formula; symmetry; system; method; remark; directionally averaged tensile surface stress [N/m]
Ca4V2O9; P-3c1; (10-10) surface, 2 Ca termination above O; r²SCAN; -; -1.0
Pr2Ta2O7Cl2; C2/m; (100) surface, ending in Cl (out of OCl) over Pr, O (out of OCl) and O; r²SCAN; 4f levels left out; 1.0
Ti4CrSi3; I4/mcm; (211) surface, Ti termination above 2 Ti; r²SCAN; -; 1.5
Zr2Si; I4/mcm; (100) surface, ending in half a plane of Si over Zr; r²SCAN; -; 2.0
FeCrO3; R-3; (0001) surface, Fe termination above 3 O; r2SCAN+U; -; -1.5
Hf4CoP; P4/mcc; (100) surface, a half-occupied layer of P termination above Hf; r²SCAN; -; -0.2
HfTi3O8; P-1; (010) surface, O termination above O, O, O and Hf; r²SCAN; -; 1.8
C10H8CdClN3O2; P-1; (010) surface, Cl termination above 2 H; r2SCAN+rVV10; -; -0.1
scheelite-type YVO4; -; (001) surface, 2 O termination above YV; r²SCAN; -; 1.8
DyRu2SiC; Cmcm; (112) surface, Ru termination above Si; r²SCAN; -; 1.9
YPd2Ge; Pnma; (101) surface, ending in Y over Y and Pd2Ge; r²SCAN; -; 0.8
FeB; I41/amd; (112) surface, B termination above Fe; r²SCAN; -; 5.0